Computed values

With hybrid DFT (HSE06), we obtain for the H$_\text{i}$-Y$_\text{Zr}$ complex in HZO in Pc (polar orthorhombic phase, Hf and Zr in alternate (001) planes, charge -1, spin 1/2, about C1 symmetry, nucleus: Y with 7 O at 2.15 to 2.36 Å and 1 H at 2.69 Å, part of the defect, 5.09 Å from the atom with the most spin) (remark: hardly checked against measurements for such a metal; this charge is never the stable one; the isotropic part lacks core polarization) a principal ⁸⁹Y hyperfine value (smallest in size) of 0.61 MHz, a principal ⁸⁹Y hyperfine value (middle in size) of 0.81 MHz and a principal ⁸⁹Y hyperfine value (largest in size) of 0.98 MHz.
Calculations on the V$_\text{Y}$-N$_\text{O}$ complex in cubic yttrium oxide in Ia-3 (charge +1, spin 1/2, on the Y site with 6 O at a mean 2.28 Å, about C1 symmetry, nucleus: Y with 6 O at 2.16 to 2.80 Å, 3.72 Å from the atom with the most spin) with hybrid DFT (HSE06) (remark: the isotropic part lacks core polarization) yield a principal ⁸⁹Y hyperfine value (smallest in size) of -0.66 MHz, a principal ⁸⁹Y hyperfine value (middle in size) of -0.69 MHz and a principal ⁸⁹Y hyperfine value (largest in size) of -1.34 MHz.
Calculations on the Y$_\text{La}$-Hf$_\text{La}$ complex in A-lanthanum oxide (charge 0, spin 1/2, about C1 symmetry, nucleus: Y with 5 O at 2.22 to 2.43 Å, part of the defect, 3.58 Å from the atom with the most spin) with hybrid DFT (HSE06) (remark: the isotropic part lacks core polarization) yield a principal ⁸⁹Y hyperfine value (smallest in size) of 0.78 MHz, a principal ⁸⁹Y hyperfine value (middle in size) of 1.03 MHz and a principal ⁸⁹Y hyperfine value (largest in size) of -2.73 MHz.